First-principles data

Compound, Symmetry, System, Method, Remark, Result
Al2GaP2As, P3m1, "(11-20) surface, 7.8 Å film", optB88-vdW, -, electron affinity (EA) 4.31 eV
LuNbSe6, Pm, "sheet, 1 layer", PBE+D3(BJ), doubtful, cleavage energy Ecl 0.48 J/m²